Within HSE06, Al on Ga's site near the interface of amorphous Al2O3 on amorphous InGaZnO4 (1.1 Å into the amorphous InGaZnO4 from interface 1, at a site bonded to 4 O) (remark: one site in one model) is found to have a total spin moment in charge state +1 of 1 μ_B, a nearest-neighbour distance of the Al atom (Al–O), q = +1 of 1.769 Å, a net atomic charge on the Al atom from IAO population analysis, charge state +1 of 1.30 e and a largest atomic Hirshfeld spin population, on O, charge state +1 of 0.83 μ_B. Within RPBE//r²SCAN+rVV10, the etch step *RuF4 + *F → RuF5(g) (the Ru is an adatom, and takes F from the terrace) on Ru(10-10) with a terrace F density of 1.1 per nm² (lateral cell area of 0.92 nm²) (remark: not checked against measurements; its electronic state is in doubt; other bonds change too; r2SCAN+rVV10's magnetism here may be an artefact) is found to have a ΔE_rxn (to adsorbed products) of 0.04 eV. Within HSE06 on r²SCAN geometries, zirconium replacing silicon at the Shockley partial of 90° character in Si in Fd-3m, cubic (Burgers vector 1/6⟨112⟩, line along ⟨110⟩, glide plane (111), core structure: glide set, with the single-period reconstruction, one defect per 15.4 Å of line) (remark: not checked against measurements) is found to have a lowest-formation-energy charge state in the dislocation core, E_F at midgap of 0.00 e, a thermodynamically stable defect charge state in bulk, midgap Fermi level of 0.00 e and a core-site defect level (0/-2) above bulk E_v of 0.90 eV. Within rev-vdW-DF2, an interstitial F atom beneath the Mo(111) surface (weakest-bound of 5 F_ads per cell (9.7 nm⁻²) taken to its lowest-energy site with depth between 2.15 and 4.3 Å, the rest remaining F_ads) (remark: metastable, as a structure with another adatom moved lies lower) is found to have a maximum displacement of a substrate atom due to all F atoms in the supercell of 0.49 Å and an energy needed to deform the host lattice to accommodate all F atoms in the cell of 2.63 eV. The reaction HCl(g) → HCl(surface, split or whole) on α-quartz SiO2(10-10) with 7.6 vicinal silanols per nm², after adsorbing 6.1 HCl per nm² (lateral cell area of 1.31 nm²) was studied in rev-vdW-DF2//r²SCAN+rVV10 (remark: not checked against measurements), where its mean energy change of the reaction on going from zero to this coverage equals -0.38 eV and its mean ΔE_rxn from 4.6 nm⁻² up to this coverage equals -0.31 eV. The Ta–Ba complex (Ta_{Hf}–Ba_{Hf}) in m-HfO2 (net magnetization 1 μB (q = -2), 2 μB (q = -3)) was studied in HISS + one-dimensional multiphonon theory with HSE06 coupling (remark: the spin is unsure; the pair isn't bound at some charges; such values missed their lab check badly, and real capture can be far faster), where its direct MPE electron capture cross section at 300 K (initial charge -2) equals 1.1e-20 cm². The ligand transfer F* + Ga(NMe2)3 → NMe2* + GaF(NMe2)2, which hands NMe2 to a top Mg atom (originally bonded to 5 F) on MgF2(110) (lateral cell area of 1.58 nm²) was studied in rev-vdW-DF2//r²SCAN+rVV10 (remark: not checked against measurements), where its adsorption energy before reaction (negative if bound) equals -1.87 eV, its reaction energy from the separated reactants to the separated products equals 1.74 eV, its ΔE from separated reactants to adsorbed products, prior to desorption equals -0.13 eV and its product desorption energy equals 1.87 eV. Within HSE06, the Si–Ge complex (Si_{Al}–Ge_{Al}) in sapphire (Al2O3) (charge -1, spin 1/2, about C3 symmetry, nucleus: Al with 6 O at 1.81 to 1.99 Å, 4.09 Å from the atom with the most spin, mean of 3 alike) (remark: this charge is never the stable one; the isotropic part lacks core polarization) is found to have a smallest-magnitude principal value of the ²⁷Al hyperfine tensor of 1.45 MHz, an intermediate-magnitude principal value of the ²⁷Al hyperfine tensor of 1.82 MHz and a largest-magnitude principal component of A(²⁷Al) of 2.57 MHz. The band of the antisymmetric deformation of CH3 bonded to Si (mixed with the antisymmetric deformation of CH3 bonded to N; 7 modes per cell) at the reacting site after the step SiMe3(NMe2) → SiMe3* + NMe2* on bare monoclinic ZrO2(-111) (1.3 nm² cell) was studied in rev-vdW-DF2 (remark: not checked against measurements; the product may have lower forms), where its infrared band strength per cell for out-of-plane polarisation equals 5.9 km/mol. A B vacancy defect (v_{B}) in c-BN (net magnetization 2 μB (q = -1), 1 μB (q = -2)) was studied in r²SCAN (remark: such values missed their lab check), where its relaxation energy in charge state -1, from the equilibrium geometry of charge state -2 equals 0.37 eV, its dimensionless Huang–Rhys coupling constant S for the defect relaxing in charge state -1 from its charge -2 geometry equals 3.3, its effective phonon energy ħΩ in charge state -1, along the -1/-2 configuration coordinate equals 90 meV, its relaxation energy in charge state -2, from the equilibrium geometry of charge state -1 equals 0.36 eV, its dimensionless Huang–Rhys coupling constant S for the defect relaxing in charge state -2 from its charge -1 geometry equals 3.3 and its effective phonon energy ħΩ in charge state -2, along the -1/-2 configuration coordinate equals 88 meV. The reaction 1/2 Br2(g) → Br(surface) on initially bare Ir(100), after adsorbing 10.2 Br per nm² (1.18 nm² cell) was studied in r²SCAN+rVV10 (remark: this method missed its lab check), where its mean energy change of the reaction on going from zero to this coverage equals -1.65 eV and its mean ΔE_rxn from 6.8 nm⁻² up to this coverage equals -0.51 eV. A Rh interstitial (Rh_{i}) in β-Si3N4 in P6_3/m, hexagonal (charge -2, spin 1/2, about C3h symmetry, nucleus: Si with 4 N at 1.73 to 1.75 Å, 3.08 Å from the atom with the most spin, mean of 6 alike) was studied in r²SCAN on HSE06 geometries (remark: this charge is never the stable one), where its Voronoi spin population of the atom equals 0.003 electrons.